{"formula": "zircon-type ZrSiO4", "case": "Ba-on-Zr substitution (Ba_Zr)", "xc": "HSE06", "remark": "a further charge may be stable", "most positive thermodynamically stable charge state [e]": 0.00, "lowest stable charge state q [e]": -2}
{"formula": "CdBr2 (solid)", "case": "structure: layered, space group: P63mc, formula units per primitive cell: 2", "xc": "r2SCAN+rVV10//rev-vdW-DF2", "remark": "the same calculation in rev-vdW-DF2 missed its lab check on differences between like compounds; melting and decomposition are ignored", "log10(p_vap/Pa) at 25 °C": -17.1, "log10(p_vap/Pa) at 350 °C": -1.1, "log10(p_vap/Pa) at 400 °C": -0.1, "log10(p_vap/Pa) at 450 °C": 0.9, "T_sub at a vapor pressure of 1 Torr [K]": 806}
{"formula": "silica", "sg": "P3_121", "case": "(10-11) face, α-quartz structure, 16.7 Å slab, relaxed in the 1×1 cell, a corrugated cut whose sides interlock by 0.76 Å, with O outermost on both sides, for the O atom 0.86 Å below the outermost atom", "xc": "r2SCAN", "remark": "the slab may have begun to change phase, so it may depend on the thickness; the indices depend on the axes' setting, which may be turned 180° about c from the usual one", "outward displacement from the ideal bulk position [Å]": -0.12, "in-plane shift Δr∥ from the bulk lattice site [Å]": 0.25, "Bader effective charge Q [e]": -1.63, "shortest oxygen-silicon distance [Å]": 1.61}
{"formula": "magnesium oxide", "case": "Au-on-Mg substitution (Au_Mg), charge 0, spin 1/2, about D4h symmetry, nucleus: Mg with 6 O at 2.09 to 2.12 Å, 2.99 Å from the atom with the most spin, mean of 4 alike", "xc": "DD-PBE0 on HSE06 geometries", "remark": "the isotropic part lacks core polarization", "²⁵Mg isotropic hyperfine coupling constant [MHz]": 0.80, "²⁵Mg axial hyperfine parameter b (A∥ = a + 2b) [MHz]": -0.10}
{"formula": "H diffusion along the Σ9 (114)[1-10] STGB in bcc W", "xc": "RPBE", "remark": "the same calculation in r2SCAN missed its lab check", "interstitial H migration energy along [1-10] [eV]": 0.23, "interstitial H migration energy along [22-1] [eV]": 1.07}
{"formula": "Ru(0001) with 4.0×10¹⁴ cm⁻² I adsorbed on the terrace", "case": "etch step *RuI + *I → RuI2(g) (the Ru is an adatom, and takes I from the terrace), surface area of 1.01 nm² per cell", "xc": "RPBE//r2SCAN+rVV10", "remark": "not checked against measurements; the open-shell product is less sure", "E_des (from the most stable adsorbed form found) [eV]": 3.78}
{"formula": "gallium zinc oxide (amorphous, 1 Ga per 5 Zn)", "case": "O atom (bonded to 1 Ga and 2 Zn; 2.91 Å from the defect) at an O vacancy (charge +2; the missing O was bonded to 1 Ga and 2 Zn; nearest metals Ga at 1.8 Å, Zn at 2.1 Å, Zn at 2.5 Å, Zn at 3.2 Å and Zn at 3.6 Å)", "xc": "r2SCAN", "remark": "not checked against measurements; a learned potential made the glass; without the cell's charged background, about 0.2 eV higher per unit of positive charge; with the core hole its sign may differ", "O 1s binding energy shift in the initial-state approximation, relative to the O mean in the pristine film [eV]": 0.09, "O 1s BE shift (initial state only, same atom, defective minus pristine) [eV]": 0.23}
{"formula": "molybdenum phosphide", "sg": "P-6m2", "case": "Mn interstitial defect (Mn_i)", "xc": "r2SCAN", "net Bader charge of manganese [e]": 0.09, "μ(Mn) [μB]": 1.87, "V_rel [Å^3]": 14.8, "shortest manganese-phosphorus distance [Å]": 2.09, "shortest manganese-molybdenum distance [Å]": 2.48}
{"formula": "gas-phase dissociative electron attachment e⁻ + BMe2(NiPr2) → BMe2 + NiPr2⁻", "xc": "PBE0-D3(BJ)//ωB97X-D3(BJ)", "remark": "not checked against measurements", "thermodynamic threshold energy at 0 K [eV]": 4.27}
{"formula": "clean 2×1-reconstructed Si(001) surface", "case": "band of the C-B stretch of BH2 bonded to C and Si (mixed with the Si-C stretch of C bonded to B and three Si; one mode per cell) at the reacting site after the step BH3(g) → BH2* + H* (at the two atoms of one dimer (bare Si and bare C)), in-plane cell area of 2.4 nm²", "xc": "r2SCAN+rVV10", "remark": "the product may have lower forms", "ν̃_harm [cm-1]": 1031, "harmonic frequency of the deuterated isotopologue (D replacing H) [cm-1]": 1042}
{"formula": "Co_3/NH-TiN(111) (full NH layer on the next N sites)", "xc": "r2SCAN+rVV10", "remark": "an idealized termination; this method missed its lab check; reactions weren't searched for, so a lower one may exist", "energy of a surface-bond-breaking form relative to the ground-state intact form [eV]": -0.30}
{"formula": "AlH2(CH3O)* → AlH(CH3O)* + H* over the clean Al-terminated D023-ZrAl3(110) surface", "xc": "rev-vdW-DF2", "remark": "this method puts whole depositions too far uphill", "surface reaction energy ΔE, each adsorbate in its own cell [eV]": 0.12}
{"formula": "Si0.5Ge0.5(100), with OH on each dimer's Si and H on its Ge, on alternate sides of the row", "case": "C atom (in C5H2F6O2; bonded to H and 2 C) of reacted hexafluoroacetylacetone (enol) (inserted into a surface Ge-Si bond), coverage 0.82 per nm²", "xc": "HSE06 ΔSCF on r2SCAN+rVV10 geometries", "remark": "not checked against measurements; one random arrangement of the alloy; other products may be lower", "C 1s binding energy shift vs. C bound to H and 2 C in gaseous hexafluoroacetylacetone [eV]": -2.78}
{"formula": "decomposition of surface-bound PtF2 to surface-bound PtF and fluorine adatom on Pt(111)", "xc": "harmonic transition-state theory on optB88-vdW//rev-vdW-DF2", "remark": "the same calculation in rev-vdW-DF2 missed its lab check on barriers", "log10(kf/s⁻¹) at 200 °C": 10.1, "log10(kf/s⁻¹) at 300 °C": 10.7, "log10(kf/s⁻¹) at 400 °C": 11.1, "log10 of the reverse rate constant in s⁻¹ at 300 °C, per site at unit coverages": 9.9}
{"formula": "the reaction SiCl2* → SiCl* + Cl* on Si-terminated Mo3Si(110) precovered with 11.8 O per nm²", "case": "1.35 nm² cell", "xc": "optB88-vdW//rev-vdW-DF2", "remark": "the same calculation in rev-vdW-DF2 missed its lab check on clean surfaces' barriers; the surface itself rearranges; the layer rearranges into a higher form than its reference, and a lower one may exist; the layer has a lower arrangement that the search missed; the saddle has no imaginary mode on a rigid slab", "Ea from the adsorbed reactant [eV]": 0.46}
{"formula": "the aqueous cleavage of the Si-O bond of Si(OH)3-OH by F⁻", "case": "2 further explicit waters, etchant at 1 mol/L, associative path", "xc": "PBE0-D3(BJ)/SMD//B3LYP-D4", "remark": "this method missed its lab check; the change with temperature is unreliable", "log₁₀(k_TST/s⁻¹) per bond (80 °C, [etchant] = 1 M)": 2.3}
{"formula": "β-gallium oxide", "sg": "C2/m", "case": "Zn–N defect pair (Zn_Ga–N_O), charge +3, at a 4-fold site of Ga and a 3-fold site of O, C1 but nearly Cs symmetry, local vibrational mode: the highest of 2", "xc": "r2SCAN", "remark": "its lab check passed, but had no case like this", "Δω_harm (¹⁴N → ¹⁵N at the defect N) [cm-1]": -20.6}
{"formula": "single H-MoTe2 sheet on a polar single sheet of Ga2S3 in the α-In2Se3 structure type", "case": "1×1 on 1×1 cells, the polar layer strained to fit, as the polar layer's dipole switches from away from H-MoTe2 to toward it", "xc": "rev-vdW-DF2", "remark": "not checked against measurements; sensitive to the choice of valence shells", "ΔE [meV/Å^2]": 1.93}
{"formula": "substitutional C at the Si site near the interface between SiO2 and the polar faces of 4H-SiC", "case": "1.3 Å into the amorphous SiO2 from interface 2, the C face, (000-1), of 4H-SiC against SiO2, at a site bonded to 4 O, Fermi level at the VBM of 4H-SiC, against graphite and Si", "xc": "HSE06", "remark": "one site in one model; not checked against measurements", "formation energy of the +2 charge state [eV]": 6.30, "formation energy of the +1 charge state [eV]": 6.40, "formation energy of the 0 charge state [eV]": 6.30}
{"formula": "tantalum diboride", "sg": "P6/mmm", "case": "Ni-on-Ta substitution (Ni_Ta)", "xc": "r2SCAN", "remark": "not checked against measurements; the ideal crystal is unstable in this method", "dissolution energy of Ni with elemental bulk Ni and Ta as reference states [eV]": 1.11}
{"formula": "4H-silicon carbide", "case": "vanadium-on-Si substitution adjacent to a F-on-C substitution, polytype 4H, defect charge 0, total spin 1, occupying hexagonal silicon and quasicubic carbon lattice sites, point group close to Cs", "xc": "HSE06", "total spin population on the C atoms [electrons]": -0.03, "total spin population on the F atoms [electrons]": 0.04, "total spin population on the Si atoms [electrons]": 0.12, "total spin population on the V atoms [electrons]": 1.87}
{"formula": "bare Ta(110)", "case": "C atom (bonded to 3 H and Si; one of 3 alike) of intact adsorbed SiMe3Cl, coverage 0.81 per nm²", "xc": "r2SCAN+rVV10", "remark": "at best metastable, as a reacted form is lower", "r(C-H) [Å]": 1.09, "r(C-Si) [Å]": 1.84, "perpendicular height above the outermost heavy atom of the adsorbate-free substrate [Å]": 4.1}
{"formula": "first reaction intermediate as H3O⁺ in aqueous solution hydrolyses the Si-N bond of SiF3-NHSiF3 (a Si₃N₄ cluster model)", "case": "3 further explicit waters, etchant at 1 mol/L, associative path; at this point: adduct", "xc": "B3LYP-D4/C-PCM", "length of the Si–N bond to the leaving group [Å]": 1.718, "d(Si–O) of the new bond [Å]": 1.890, "entering group–reaction centre–leaving group bond angle [°]": 88}
{"formula": "In-Ga-Zn oxide (amorphous, 4:1:1 metal atomic ratio)", "case": "In atom (bonded to 6 O; 3.70 Å from the defect) at an O vacancy with one H 4.2 Å away (charge -1; as H on metal; the missing O was bonded to 1 In and 2 Ga; the metals nearest to the vacant site are Zn at 1.7 Å, In at 1.8 Å, In at 2.3 Å, In at 2.4 Å and Ga at 3.5 Å)", "xc": "LAK on r2SCAN geometries", "remark": "such values missed their lab check, which had only other elements; a learned potential made the glass; metals trap two of the electrons, and in HSE06 such forms are almost never as stable as charge +1", "QCC C_Q for In-115 [MHz]": -158}
{"formula": "h-boron nitride", "case": "O–C defect pair (O_N–C_B), at the measured lattice, charge 0, atom: C with 2 N at 1.40 Å, part of the defect", "xc": "r2SCAN", "ground-state Bader charge of C [e]": 0.87}
{"formula": "GaN(0001), with NH2 on three in four of the top Ga atoms and NH3 on the rest, after adsorbing 7.6 HCl per nm²", "case": "removal of one surface atom as NH3(g), 1.05 nm² cell", "xc": "RPBE//r2SCAN+rVV10", "remark": "not checked against measurements; a rebuilt layer, which a real surface needn't reach; an upper bound; the polar slab has an unscreened field", "removal energy of the most easily removed site found, with surface species providing any ligands [eV]": 0.48}
{"formula": "wet-chemical oxidation of the Ge-Si bond in SiGe (Ge(OH)3-SiH3 cluster) by F⁻-containing aqueous H2O2", "case": "3 additional explicit water molecules, 1 M preassociated etchant, stepwise oxidation", "xc": "r2SCAN-D4/SMD//B3LYP-D4", "remark": "this method missed its lab check", "ΔG(INT3) vs. separated reactants, bond cleaved with no group replacing it, T = 25 °C [kJ mol⁻¹]": -36.3, "G_rel of the 4th TS (Si–F bond-breaking step, 25 °C, separated reactants as reference) [kJ mol⁻¹]": 15.6, "Gibbs energy of the fourth intermediate relative to the separated reactants (with the bond broken and nothing in its place, 25 °C) [kJ/mol]": -11.0, "Gibbs energy of the fifth transition state relative to the separated reactants (Ge-O forms, O-O breaks and H transfer, 25 °C) [kJ/mol]": 5.0, "ΔG of the product complex vs. separated reactants (25 °C) [kJ mol⁻¹]": -446.2}
{"formula": "silicon-rich hydrogenated amorphous silicon nitride (SiN:H) with 13% H (modelled as Si52N56H16)", "case": "one N2 molecule, at one cell's bottleneck, centred 1.81 Å from the nearest atom of the undisturbed glass, closest contact N to N 2.21 Å", "xc": "r2SCAN on r2SCAN+rVV10 geometries", "remark": "not checked against measurements; the glass is a bond-switching model; for the intact gas, which may also react with the glass; the gas reacts beyond the saddle; the gas is partly an ion, which semilocal DFT favours", "energy barrier for permeation from the gas phase to the highest saddle point on the most favourable path through the glass [eV]": 4.62, "diffusion activation energy ED (maximum along the most favourable pathway through the glass, measured from the most stable site) [eV]": 4.51}
{"formula": "rutile TiO2", "sg": "P42/mnm", "case": "Au on Ti's site, net spin 1 μB at charge 0 and 0 μB at charge -1, in a metastable form at charge 0 and -1", "xc": "r2SCAN", "remark": "one charge is never the lowest (negative U); depends on the cell's size; a lower state was found; such values missed their lab check", "energy released on relaxing charge state 0 from the equilibrium geometry of charge state -1 to its own [eV]": 0.72, "SHR in charge state 0, from the geometry of charge state -1": 11, "1D effective phonon energy ħΩ, charge 0, 0/-1 CCD [meV]": 58, "energy released on relaxing charge state -1 from the equilibrium geometry of charge state 0 to its own [eV]": 0.66, "SHR in charge state -1, from the geometry of charge state 0": 9.7, "1D effective phonon energy ħΩ, charge -1, 0/-1 CCD [meV]": 57}
{"formula": "In-Ga-Zn oxide (amorphous, 2:3:1 metal atomic ratio)", "case": "O atom (bonded to 3 In; 3.71 Å from the defect) at an O vacancy holding one H (charge +1; as H on metal; the missing O was bonded to 2 In and 1 Ga; nearest metals Ga at 1.9 Å, In at 1.9 Å, In at 2.5 Å, Ga at 2.9 Å and Zn at 3.0 Å)", "xc": "r2SCAN", "remark": "not checked against measurements; a learned potential made the glass; without the cell's charged background, about 0.2 eV higher per unit of positive charge; with the core hole its sign may differ", "O 1s binding energy shift in the initial-state approximation, relative to the O mean in the pristine film [eV]": -0.32, "O 1s BE shift (initial state only, same atom, defective minus pristine) [eV]": 0.08}
{"formula": "SnF4(001)", "case": "ligand transfer F* + Ga(CH3)3 → CH3* + GaF(CH3)2, which hands CH3 to a top Sn atom (originally bonded to 6 F), 1.65 nm² cell", "xc": "transition-state theory on r2SCAN+rVV10", "remark": "this method missed its lab check on barriers; its electronic state is in doubt", "log10 of the rate constant (s⁻¹) from the adsorbed state at 150 °C": 6.2, "log10 of the rate constant (s⁻¹) from the adsorbed state at 250 °C": 7.2, "log10 of the rate constant (s⁻¹) from the adsorbed state at 350 °C": 7.9}
{"formula": "calcium oxide", "sg": "Fm-3m", "xc": "r2SCAN", "remark": "on a k-mesh that may miss the band edges", "computed band gap [eV]": 4.20, "measured": "CaO (NaCl type, Fm-3m): band gap = 7.0 eV (approximate value)"}